Computed values

DFT-r2SCAN predicts that Ni2AuGe4 [R-3m] has a free-carrier plasma frequency of 5.73 eV, an RMS Fermi velocity of 7.83 ×10⁵ m/s, a ρλ of 12.5 ×10⁻¹⁶ Ω m², a lowest Drude plasma frequency of 4.11 eV, a ħω_p (max) of 6.38 eV and a ρλ along the most favorable axis of 10.3 ×10⁻¹⁶ Ω m².

r2SCAN+rVV10 gives C2H12F6N2Si [C2/c] an electric field gradient (EFG) Vzz at carbon nuclei of 4.02 ×10²¹ V/m² and an electric field gradient asymmetry η at the carbon nucleus of 0.01.